At the r²SCAN level, CaCdPH (P6_3mc, No. 186) shows a hole mass (harmonic mean over directions) of 0.650 m_e.
According to GGA-PBEsol, Y2LuScO6 (P-6m2, No. 187) has a hole mass (harmonic mean over directions) of 1.041 m_e, a shear modulus (Hill average) of 68.29 GPa, a Young's modulus (Hill average) of 178.8 GPa, an elastic constant C11 of 260.1 GPa and an elastic constant C12 of 140.9 GPa.
At the PBEsol+D3(BJ) level, Ga2TeS (C2/m, No. 12) shows a hole mass (harmonic mean over directions) of 0.306 m_e.
At the HSE06 level, Ba2Pb2HfZr3O12 (P-4m2, No. 115) (remark: doubtful) shows a hole mass (harmonic mean over directions) of 1.499 m_e.
At the BEEF-vdW level, Ti2FePdSb2 (I-42d) shows a hole mass (harmonic mean over directions) of 0.753 m_e.
According to r²SCAN, Cd3Zn2Se3TeS (Cm, No. 8) has a hole mass (harmonic mean over directions) of 0.524 m_e and an energy of mixing from Cd3Zn2Se3Te2 and Cd3Zn2Se3S2 in the Cm structure of 12.62 meV/atom.
According to rev-vdW-DF2, In2Te4S (C2/m, No. 12) has a hole mass (harmonic mean over directions) of 0.257 m_e.
At the r²SCAN+D3(BJ) level, Mo5S6Se4 (Cm, No. 8) shows a hole mass (harmonic mean over directions) of 0.805 m_e.
At the r²SCAN-L level, BaSrSnO4 (Cmcm, No. 63) (remark: doubtful) shows a hole mass (harmonic mean over directions) of 1.513 m_e.
At the GGA-PBEsol level, Ba2HgP2 (Cmc2_1, No. 36) shows a hole mass (harmonic mean over directions) of 0.279 m_e.
According to r²SCAN+D3(BJ), BiSb3S2Se4 (Pm, No. 6) has a hole mass (harmonic mean over directions) of 0.234 m_e, a shear modulus (Hill average) of 16.42 GPa, a Young's modulus (Hill average) of 40.14 GPa, an energy of mixing from Bi2SSe2 and Sb2SSe2 in the R-3m structure of -0.938 meV/atom and a Poisson's ratio (Hill average) of 0.223.
According to GGA-PBEsol, Ba4Si3GeN8 (P-4, No. 81) has a hole mass (harmonic mean over directions) of 0.871 m_e and a median energy of the optical transitions of 6.580 eV.
At the rVV10 level, a sheet of Cu2MoSe4 (I-42m) (1 layer) shows a hole mass (harmonic mean over directions) of 0.456 m_e.
At the vdW-DF-cx level, Cs2HfBrCl4I (I4mm, No. 107) shows a hole mass (harmonic mean over directions) of 0.956 m_e and an energy of mixing from Cs2HfBr5I and Cs2HfCl5I in the I4mm structure of -0.937 meV/atom.
According to GGA-PBEsol, CsLiTiF6 (P312, No. 149) has a hole mass (harmonic mean over directions) of 2.349 m_e, a shear modulus (Hill average) of 11.29 GPa, a Young's modulus (Hill average) of 29.50 GPa, an elastic constant C11 of 43.83 GPa and an elastic constant C12 of 18.48 GPa.
According to GGA-PBEsol, Sr2Pb4TeSe5 (C2/m) has a hole mass (harmonic mean over directions) of 0.254 m_e and an energy of mixing from SrPb2Te3 and SrPb2Se3 in the P-3m1 structure of -2.975 meV/atom.